Calculated properties

crystal & symmetry & method & result \\
\hline
Cu1 La1 P2 Zn1 & P3m1 & DFT (r2SCAN) & La c-axis RMS displacement at 298 K 0.080 Å; root mean square atomic displacement (La, ⊥ c, 298 K) 0.074 Å; Cu c-axis RMS displacement at 298 K 0.109 Å; root mean square atomic displacement (Cu, ⊥ c, 298 K) 0.110 Å; Zn c-axis RMS displacement at 298 K 0.089 Å; root mean square atomic displacement (Zn, ⊥ c, 298 K) 0.102 Å \\
Bi1 Fe2 O6 Y1 & R3 & r²SCAN+U & Y c-axis RMS displacement at 298 K 0.085 Å; root mean square atomic displacement (Y, ⊥ c, 298 K) 0.073 Å; Bi c-axis RMS displacement at 298 K 0.075 Å; root mean square atomic displacement (Bi, ⊥ c, 298 K) 0.078 Å; Fe c-axis RMS displacement at 298 K 0.073 Å; root mean square atomic displacement (Fe, ⊥ c, 298 K) 0.067 Å \\
Ag1 Hf2 O8 Te1 & Cmmm & DFT (r2SCAN) & rms vibrational amplitude of Te in the a direction at 298 K 0.057 Å; root-mean-square displacement of tellurium atoms along b at 298 K 0.051 Å; Te c-axis RMS displacement at 298 K 0.053 Å; rms vibrational amplitude of O in the a direction at 298 K 0.088 Å; root-mean-square displacement of oxygen atoms along b at 298 K 0.084 Å; O c-axis RMS displacement at 298 K 0.077 Å \\
La3 O7 Pt1 & Cmcm & DFT (r2SCAN) & rms vibrational amplitude of La in the a direction at 298 K 0.072 Å; root-mean-square displacement of lanthanum atoms along b at 298 K 0.112 Å; La c-axis RMS displacement at 298 K 0.074 Å; rms vibrational amplitude of Pt in the a direction at 298 K 0.056 Å; root-mean-square displacement of platinum atoms along b at 298 K 0.063 Å; Pt c-axis RMS displacement at 298 K 0.054 Å \\